Simulation summary

* F diffusion along the coincidence interface of Rh(111) with TiN(001), 16:11 supercell match, relative rotation 4.3°, with the strain (2.4% and -0.8%) applied to TiN: RPBE (remark: the same calculation in r2SCAN missed its lab check; an idealized interface) E_m of the F–vacancy complex on Rh sites, ∥ [-101] 1.66 eV, E_m of the F–vacancy complex on Rh sites, ∥ [1-21] 1.66 eV, diffusion barrier of interstitial F along [-101] 0.83 eV, diffusion barrier of interstitial F along [1-21] 0.83 eV